Calculated properties

With HSE06, we obtain for cubic BaTiO<sub>3</sub> a calculated least direct gap of 3.33 eV, a density of 6.16 g/cm³ and an energy above competing phases of 12 meV/atom. As measured, it has a band gap of 3.41 eV (thermal gap from high-temperature equilibrium conductivity (above 600 C), conductivity minimum vs PO2) and a density of 6 g/cm³ (cubic perovskite, approximate). With r2SCAN+rVV10, we obtain for LaBiV<sub>2</sub>O<sub>8</sub> [I-4m2] an energy of formation of -2.73 eV per atom. Calculations on Gd<sub>2</sub>Sc<sub>2</sub>OsCl<sub>4</sub> [C2/c] with r2SCAN yield a spin polarisation of a current along its best direction of 0.0 %, a largest altermagnetic splitting of 0.00 eV, a mean altermagnetic splitting of 0.000 eV and a lead of the best altermagnetic order over the best other of -6.3 meV per magnetic atom. Calculations on alpha-Zr<sub>2</sub>N<sub>2</sub>S with HSE06 yield a calculated least direct gap of 2.62 eV.